LaAu2Pb2 (I4/mmm); DFT (PBEsol); average volume per atom 26 Å³ per atom
Zr2NiAl8 (P4/mmm); EAM (force field); average volume per atom 18 Å³ per atom
TaIrAl (Imma); r2SCAN meta-GGA; average volume per atom 15 Å³ per atom
V3PdCu (Fmm2); HSE06 hybrid DFT; average volume per atom 13 Å³ per atom
ordered Cd0.5Hg0.5S0.25Se0.5Te0.25 (C2); PET-OMat-S (machine-learned potential); average volume per atom 31 Å³ per atom
Ag2SnCdCl6 (R3); DFT-LDA; average volume per atom 23 Å³ per atom
ZrWMo2Si8 (P4/mmm); rev-vdW-DF2; average volume per atom 14 Å³ per atom
Zr4CN3 (R-3m), at a pressure of 3 GPa; r2SCAN+SOC; average volume per atom 12 Å³ per atom
ordered BeZnTe0.5Se1.5 (Pm), under biaxial strain of +1% in the (100) plane; r2SCAN meta-GGA; average volume per atom 22 Å³ per atom
In3AsSb2 (P3m1); BLYP; average volume per atom 37 Å³ per atom
Ba2VO4 (I4/mmm); rMS-RPBEl; average volume per atom 16 Å³ per atom
SrHfCoAs2 (I-4m2); vdW-DF2; average volume per atom 23 Å³ per atom
CaHfP (P4/nmm); DFT (PBEsol); average volume per atom 21 Å³ per atom
ordered Cd0.25Zn0.75Se0.75Te0.25 (R3m); PBEsol+U; average volume per atom 25 Å³ per atom
CaPtNiGa2 (I-4m2); r2SCAN meta-GGA; average volume per atom 18 Å³ per atom
In3GaAl2P6 (Pmm2); DFT-LDA; average volume per atom 22 Å³ per atom
WPd2In (P4/mmm); r2SCAN meta-GGA; average volume per atom 16 Å³ per atom
LaTaTe4 (Cmc21); DFT (PBEsol) (remark: doubtful: it relaxed to a cell whose proportions differ from the given one's by over 8%); average volume per atom 31 Å³ per atom
W2Al (P-3m1); HSE06 hybrid DFT; average volume per atom 15 Å³ per atom
ZrGe5O3 (P31m); r2SCAN meta-GGA; average volume per atom 15 Å³ per atom
LiZrBi (P4/nmm); HSE06 hybrid DFT; average volume per atom 25 Å³ per atom
Ga4NP2As (I-42m); PET-OMAD-S+D3(BJ) (machine-learned potential); average volume per atom 18 Å³ per atom
ScSbSe (P4/nmm), +3% strain applied along the [001] axis; DFT-LDA; average volume per atom 23 Å³ per atom
stannite Cu2HgSnS4, under biaxial strain of +1.5% in the (001) plane; r2SCAN+SOC; average volume per atom 21 Å³ per atom
ordered ScTe0.5S0.5 (R3m), under biaxial strain of +2% in the (11-20) plane; r2SCAN+SOC; average volume per atom 22 Å³ per atom
MgCu2GeTe4 (I-42m), +4.5% biaxial strain in the (001) plane; DFT (PBEsol); average volume per atom 29 Å³ per atom
ordered Hf0.25Zr0.25Ti0.5TaGe (Amm2), at a pressure of 4 GPa; DFT (PBEsol); average volume per atom 17 Å³ per atom
BaZrCo2 (P4/mmm); DFT (PBEsol); average volume per atom 19 Å³ per atom
ordered Cs0.5K0.5Br (R-3m), at a pressure of 1 GPa; DFT (PBEsol); average volume per atom 38 Å³ per atom
Ga3B4P7 (I-4m2), -2% biaxial strain in the (100) plane; MACE-MPA-0 (machine-learned potential); average volume per atom 15 Å³ per atom
TiTaN2 (Pmmn); DFT (PBEsol); average volume per atom 10 Å³ per atom
TaRe2S5Se (P3m1); DFT-LDA (remark: doubtful); average volume per atom 17 Å³ per atom